We ran the bands' velocities (r²SCAN, with PBEsol's spin-orbit correction) on Sc4Bi3Se [R-3m, #166] (spin-orbit: if heavy) and found that its r2SCAN plasma energy including any spin-orbit correction is 2.58 eV. We ran the bands' velocities (r²SCAN, with PBEsol's spin-orbit correction) on Th5Sc3 [Cmmm, #65] (spin-orbit: if heavy) and found that its r2SCAN plasma energy including any spin-orbit correction is 3.07 eV. We ran the bands' velocities (r²SCAN, with PBEsol's spin-orbit correction) on HfTe3 [P21/m] and found that its r2SCAN plasma energy including any spin-orbit correction is 3.02 eV. When ScZrOs2 [Fm-3m, #225] is calculated with the bands' velocities (r²SCAN, with PBEsol's spin-orbit correction), the r2SCAN plasma energy including any spin-orbit correction is 5.75 eV.